* interstitial F at the Σ7 (321)[-111] symmetric tilt grain boundary in CsCl-type RuAl, boundary loaded with 1.0 solute atoms per nm²: RPBE (remark: not checked against measurements) segregation energy at the most favorable site relative to the corresponding bulk RuAl site, negative if segregating -2.10 eV